Q: What does r2SCAN give for TiRhIr (#194)?
A: The volume per atom is 14.3 Å³ per atom.

Task: estimate the r²SCAN+U result for Ag₅Ni₂F₁₂ (#12).
Answer: volume per atom 13.8 Å³ per atom

Q: What does r²SCAN+rVV10 give for C₁₀H₁₀Br₂CdN₂S₂ (#43)?
A: The volume per atom is 13.3 Å³ per atom.

Task: estimate the r²SCAN+rVV10 result for RbNaTl2Br4 (P2/m).
Answer: volume per atom 34.7 Å³ per atom